Computed values

Formula & Symmetry & Functional & Remark & Mixing enthalpy with respect to Cm Hf$_3$SSe$_5$ and Cm Zr$_3$SSe$_5$ [meV atom⁻¹] \\
\hline
Hf$_2$ZrSSe$_5$ & Cm & LDA & doubtful: it includes the strain energy of another functional's geometry & -0.701 \\